Calculated properties

Crystal & Symmetry & Method & ΔH_f [eV atom⁻¹] \\
\hline
tetragonal Ti2MoNi9 & P4/mmm, tetragonal & r²SCAN & -0.24 \\